HfTiVN3 in P-3m1 (P-3m1-ordered, unlike-pair fraction 33%) was studied in r2SCAN, where its mean density of states in a window of roughly ±0.4 eV centred on EF equals 0.521 states/eV per atom and its energy difference ΔE with respect to the P3m1 ordered configuration equals 1.671 meV/atom. Within PBE, TiNbC2 in Fd-3m is found to have a mean density of states in a window of roughly ±0.4 eV centred on EF of 0.323 states/eV per atom. Within r2SCAN+rVV10, Mo3ZrNb2N6 in P3m1 is found to have a mean density of states in a window of roughly ±0.4 eV centred on EF of 0.532 states/eV per atom. Sn4Si4C5Ge3 in Pm (under biaxial strain of -2.25% in the (100) plane) was studied in r2SCAN, where its mean density of states in a window of roughly ±0.4 eV centred on EF equals 0.130 states/eV per atom and its mean in-plane stress (negative in compression) equals -5.860 GPa.